clean ruthenium (0001) surface, bis(ethylcyclopentadienyl)ruthenium adsorbed on a full inhibitor layer of butyl(dimethylamino)dimethylsilane (bound by SiMe2(nBu)(NMe2) → SiC8H20N* + ½ H2; 1.9 per nm²), 1.57 nm² surface unit cell, gas-phase pressure of 10 Pa; transition-state theory on r2SCAN+rVV10 (remark: not checked against measurements; with estimated vibrations); log10 of the equilibrium fractional coverage by the intact molecule, ignoring reactions (250 °C): -7.6